First-principles data

PET-OMat-S (machine-learned potential) gives barium incorporated on the cesium sublattice in cesium cadmium fluoride (space group R3̄m, no. 166) (1 in every 8, with +3% equibiaxial strain parallel to (111) in the ordered crystal's frame) a substitution energy E_sub of -2.36 eV.
PBE+D3(BJ) gives an atomically thin sheet of SnSSe (space group P6₃mc, no. 186) (3L) (remark: doubtful) a CBM depth below vacuum of 5.95 eV.
DFT-r2SCAN predicts that bismuth incorporated on the platinum sublattice in CdPtF₆ (space group R3̄, no. 148) (1/4 substitution) has a total spin magnetic moment of the cell of 1 Bohr magnetons and a largest single-site spin moment (m_max) of 0.157 Bohr magnetons.
DFT-PBEsol gives the (11-20) surface of HfMoN2 (space group P-6m2) (5.9 Å film) a DOS within ~0.2 eV of EF of 0.647 states/eV per atom.
DFT-PBEsol gives a neutral O vacancy (next to 1 Ir and 2 Ti) in TiIrO4 (space group Cmmm) (24-atom cell) a DOS within ~0.4 eV of EF of 0.436 states/eV per atom.
vdW-DF2 predicts that Mg₃SeTe₂ (space group P6₃mc, no. 186) has a calculated energy band gap of 1.91 eV.
When Si0.8Ge0.2 (alloy, amorphous) is measured, the optical gap is 1.62 eV (film, hydrogenated (a-Si1-xGex:H), glow discharge). r2SCANh gives neutral silicon on the germanium site in GeSi₄ (space group R3̄m, no. 166) (30-site supercell) a calculated width of the largest electronic gap close to EF of 1.228 eV and a calculated highest occupied to lowest unoccupied eigenvalue gap of 1.228 eV.
revPBE+D3(BJ) gives In₄Te₂SeS (space group Pm, no. 6) (remark: doubtful: it includes the strain energy of another functional's geometry) a formation energy per atom of -0.39 eV per atom.
DFT-PBEsol gives the (111) surface of PtAg3 (space group Pm-3m) (9.3 Å film) a surface energy γ of 1.21 J/m².
vdW-DF2 gives indium incorporated on the zinc sublattice (next to 4 S) in Zn₂SSe (space group P4̄m2, no. 115) (1/16 substitution) (remark: doubtful: it includes the strain energy of another functional's geometry) a substitution energy E_sub of 1.39 eV.
PET-MAD-S 1.6+D3(BJ) (machine-learned potential) predicts that TlGaGe₂Te₂ (space group R3m, no. 160) has a formation energy per atom of -0.17 eV per atom.
DFT-PBEsol gives RbKAl₂F₈ (space group Cmmm, no. 65) a cell length a of 7.213 Å, a unit-cell edge length b of 7.214 Å and a unit cell dimension c of 6.247 Å.
DFT-PBEsol gives RuNiGe₂ (space group Pmn2₁, no. 31) (remark: doubtful: it includes the strain energy of another functional's geometry) a formation energy per atom of -0.27 eV per atom.
DFT-PBE predicts that the (100) face of CuIn₂PS₂ (space group I4̄m2, no. 119) (8.0 Å thick film) has a VBM depth below vacuum of 4.79 eV.
DFT-PBEsol gives the (010) face of Pd₂SiGe (space group Pmc2₁, no. 26) (18.5 Å thick film) a surface energy γ of 1.76 J/m².
DFT (LDA) gives a neutral Ge vacancy (site 4 of 5) in Ge5Si11 (space group Pm) (32-atom cell, Ge-rich) (remark: doubtful: it includes the strain energy of another functional's geometry) a formation enthalpy of 2.57 eV.
PET-OMat-S (machine-learned potential) gives the (100) face of lithium nickel oxide (space group C2/m, no. 12) (9.5 Å thick film) a surface energy γ of 1.20 J/m².
DFT-PBE gives the (100) face of In₃AsSb₂ (space group I4̄m2, no. 119) (9.2 Å thick film) a surface energy γ of 0.36 J/m².
PET-OMat-S (machine-learned potential) predicts that the (001) surface of Au3Cd2 (space group C2/m) (4.7 Å film) has a surface energy γ of 0.59 J/m².
r2SCAN+rVV10 predicts that the (112̄0) face of HfZr (space group P6̄m2, no. 187) (9.7 Å thick film) has a work function φ of 3.22 eV.
DFT-r2SCAN gives In4P3As (space group Cm) a formation energy per atom of -0.37 eV per atom.
r2SCAN+rVV10 gives phosphorus incorporated on the tellurium sublattice (site 2 of 4) in SnGeBi₄Te₈ (space group P1̄, no. 2) (1/16 substitution) a cell length a of 4.316 Å, a unit-cell edge length b of 7.527 Å, a unit cell dimension c of 14.19 Å, an average distance from the impurity site to the 3 nearest atoms of 2.725 Å and a ΔV/V (per-atom volumes) of -2.842 %.
DFT-PBEsol gives the (010) face of GeSi₂N₄ (space group P2₁/m, no. 11) (5.9 Å thick film) (remark: doubtful: it includes the strain energy of another functional's geometry) a surface energy γ of 2.61 J/m².
rSCAN predicts that the (101̄0) face of silver chloride (space group P6₃mc, no. 186) (7.3 Å thick film) (remark: doubtful: it includes the strain energy of another functional's geometry) has a surface energy γ of 0.13 J/m².
PET-MAD-S 1.6 (machine-learned potential) gives ZrTiSi2 (space group Pmc21) a G_VRH of 91.26 GPa and a VRH-averaged elastic modulus E of 223.0 GPa.
DFT-PBEsol gives the (112̄0) face of MgZnO₂ (space group P3m1, no. 156) (4.9 Å thick film) a VBM depth below vacuum of 5.71 eV.
Experiment gives CaO (Fm-3m) a mean surface energy of 1.37 J/m² (296 K, surface enthalpy from heat of dissolution of powder, heat of solution calorimetry). PBE+D3(BJ) gives the (001) face of quicklime (9.6 Å thick film) a surface energy γ of 1.11 J/m².
DFT (LDA) predicts that the (112̄0) face of rhombohedral bismuth (space group R3̄m, no. 166) (11.5 Å thick film) (remark: doubtful) has a DOS within ~0.2 eV of EF of 0.135 states/eV per atom.
DFT-PBE gives an antimony substitutional in sulfur (space group P3₂21, no. 154) (1/27 substitution) an average distance from the impurity site to the 2 nearest atoms of 2.467 Å and a ΔV/V (per-atom volumes) of 3.094 %.
DFT-PBEsol predicts that the (101̄1) face of LaAu₂ (space group P6/mmm, no. 191) (5.4 Å thick film) has a DOS within ~0.2 eV of EF of 0.631 states/eV per atom.
DFT-r2SCAN predicts that an atomically thin sheet of W₄Se₇S (space group R3m, no. 160) (2L) (remark: doubtful) has a CBM depth below vacuum of 3.62 eV.
DFT-PBE predicts that arsenic incorporated on the silicon sublattice (next to 1 Si and 3 Sn) in SnSi₂ (space group P3̄m1, no. 164) (1/16 substitution) (remark: doubtful) has a substitution energy E_sub of 0.00 eV.